Calculated properties

Task: estimate the PET-OMat-S (machine-learned potential) result for the point defect Ge_Al (next to 9 Al and 3 Mo) in MoAl5 in P-1, triclinic (1 in 30).
Answer: substitution energy 0.63 eV

Task: estimate the PBE result for Sn substituting for Al in chalcopyrite AgAlSe2 in I-42d (1 in 8).
Answer: substitution energy 1.91 eV

Task: estimate the PBE result for the point defect In_Si in WSiC2 in P6_3mc, hexagonal (1 in 8).
Answer: substitution energy 2.35 eV

Task: estimate the r²SCAN+rVV10 result for the point defect Pb_In (5-fold site) in indium sesquioxide in R3m, rhombohedral (1 in 14).
Answer: substitution energy 2.58 eV

Q: What does PBE give for the point defect Hf_Ta in TaNi3 in Pmmn, orthorhombic (1 in 8)?
A: The substitution energy is -0.36 eV.

Q: What does MACE-MPA-0 (machine-learned potential) give for the point defect Sn_In in Y2InN3 in I4/mmm, tetragonal (1 in 5)?
A: The substitution energy is 0.22 eV.

Task: estimate the PET-MAD-S 1.6 (machine-learned potential) result for the point defect Sb_Si in Co2ZrSi2 in I4/mmm, tetragonal (1 in 10).
Answer: substitution energy 2.09 eV

Task: estimate the revPBE+D3(BJ) result for the point defect Zn_Ga in CuAu-type In0.5Ga0.5As (1 in 8) (remark: doubtful: it includes the strain energy of another functional's geometry).
Answer: substitution energy 0.67 eV

Task: estimate the MACE-MPA-0 (machine-learned potential) result for the point defect Ge_Sb in SbVS4 in P-6m2, hexagonal (1 in 4) (remark: doubtful: it includes the strain energy of another functional's geometry).
Answer: substitution energy -0.03 eV

Q: What does PBE give for the point defect Y_Ba in KBa4Sb3O in Fmmm, orthorhombic (1 in 16) (remark: doubtful)?
A: The substitution energy is 0.35 eV.

Q: What does PET-OMAD-S (machine-learned potential) give for the point defect Sb_Ge (4-fold site) in ordered Sn1.5Ge1.5N4 in Imm2, orthorhombic (1 in 6)?
A: The substitution energy is 1.25 eV.

Q: What does revTPSS give for Sn substituting for Si in PdSi in P213 (1 in 16) (remark: doubtful: it includes the strain energy of another functional's geometry)?
A: The substitution energy is 0.35 eV.